First-principles data

[r2SCAN+U] NiFe2(PO4)3 in R-3c: states at the Fermi level per eV per atom of its element (Ni 3d) = 0.13, states at the Fermi level per eV per atom of its element (Fe 3d) = 0.28, states at the Fermi level per eV per atom of its element (P 3p) = 0.006, states at the Fermi level per eV per atom of its element (O 2p) = 0.55
[r2SCAN meta-GGA] VCo₂Ni₈ in C2/m: states at the Fermi level per eV per atom of its element (V 3d) = 0.97, states at the Fermi level per eV per atom of its element (Co 3d) = 0.93, states at the Fermi level per eV per atom of its element (Ni 3d) = 0.74
[r2SCAN meta-GGA] Sc₄Pt₉Al₂₄ in P-1: states at the Fermi level per eV per atom of its element (Sc 3d) = 0.52, states at the Fermi level per eV per atom of its element (Pt 5d) = 0.092, states at the Fermi level per eV per atom of its element (Al 3p) = 0.15
[r2SCAN meta-GGA] Ba₂AgZn₄Ge₃ in P-4m2: states at the Fermi level per eV per atom of its element (Ba 5d) = 0.57, states at the Fermi level per eV per atom of its element (Ag 4d) = 0.026, states at the Fermi level per eV per atom of its element (Zn 3d) = 0.008, states at the Fermi level per eV per atom of its element (Ge 4s) = 0.013, states at the Fermi level per eV per atom of its element (Ge 4p) = 0.27
[r2SCAN meta-GGA] Zr₃Ni₁₂Al in P4/mmm: states at the Fermi level per eV per atom of its element (Zr 4d) = 0.11, states at the Fermi level per eV per atom of its element (Ni 3d) = 0.32, states at the Fermi level per eV per atom of its element (Al 3p) = 0.11
[r2SCAN meta-GGA] HfZrCu₂Ge₄ in P4mm: states at the Fermi level per eV per atom of its element (Hf 5d) = 0.73, states at the Fermi level per eV per atom of its element (Zr 4d) = 0.80, states at the Fermi level per eV per atom of its element (Cu 3d) = 0.14, states at the Fermi level per eV per atom of its element (Ge 4s) = 0.020, states at the Fermi level per eV per atom of its element (Ge 4p) = 0.26
[r2SCAN meta-GGA] TiCo₂Sn₂ in Pmmn: states at the Fermi level per eV per atom of its element (Ti 3d) = 0.41, states at the Fermi level per eV per atom of its element (Co 3d) = 0.30, states at the Fermi level per eV per atom of its element (Sn 5s) = 0.015, states at the Fermi level per eV per atom of its element (Sn 5p) = 0.15
[r2SCAN meta-GGA] HfCrCo in Amm2: states at the Fermi level per eV per atom of its element (Hf 5d) = 0.60, states at the Fermi level per eV per atom of its element (Cr 3d) = 0.91, states at the Fermi level per eV per atom of its element (Co 3d) = 0.88